BaPtO3 (P6_3/mmc) | HSE06 | computed band gap: 1.62 eV
GaNb3O9 (Pmc21) | HSE06 | computed band gap: 4.09 eV
Na10SnW3S16 (I-4) | r²SCAN | computed band gap: 1.66 eV
PrNiB (P4/nmm) | r²SCAN (remark: 4f levels left out) | computed band gap: 0.00 eV
Cu6Cd5PtAl6S18 (Cm) | r²SCANh | computed band gap: 0.84 eV
NaNbO2 (P6_3/mmc) | r²SCAN | computed band gap: 1.72 eV
WFeAl2Si2 (F222) | HSE06 | computed band gap: 1.40 eV
Tl2Si3O7 (P-42_1m) | HSE06 | computed band gap: 4.31 eV
NaSr3GaSb2Te2 (P2_1/c) | HSE06 | computed band gap: 1.43 eV
La2Sn2O7 (Fd-3m) | HSE06 | computed band gap: 4.48 eV; vs experiment: optical gap 3.93 eV (cubic, hydrothermal powder, 13 nm crystallites, from absorption edge, UV-vis diffuse reflectance)
SrRu2Sb2 (I4/mmm) | r²SCAN | computed band gap: 0.00 eV
La3AlO6 (Cmc2_1) | HSE06 | computed band gap: 5.80 eV